Within RPBE, MgCo6Si2Ge4 (P-6m2, No. 187) (remark: doubtful: it includes the strain energy of another functional's geometry) is found to have an energy of mixing ΔE_mix (reference states: MgCo6Ge6 and MgCo6Si6, both in space group P6/mmm) of 0.501 meV atom⁻¹.